Computed values

r²SCAN predicts that a double perovskite La₂MgSnO₆(101̄) slab has a surface energy σ of 1.38 J/m^2.

r²SCAN+rVV10 predicts that a double hexagonal close-packed La(101̄0) slab has a surface energy σ of 0.93 J/m^2.

r²SCAN gives a Sc₂TaN₃(203) slab (Pnma) a surface energy σ of 1.53 J/m^2.

r²SCAN gives the (110) surface of Mg15RuSi16O48 (Cm) (remark: may be polar) a surface energy σ of 1.31 J/m^2.

r²SCAN+rVV10 gives the (10-10) surface of BiGaTeO6 (P-31c) a surface energy σ of 1.10 J/m^2.

r²SCAN predicts that a Nd₂ScSi₂(100) slab (P4/mbm) has a surface energy σ of 1.28 J/m^2.

r²SCAN+rVV10 gives a Ba₈V₂ON₈(011) slab (P1̄) (remark: may be polar) a surface energy σ of 0.87 J/m^2.

r²SCAN predicts that the (101) surface of Pt5Zn6 (Immm) has a surface energy σ of 1.43 J/m^2.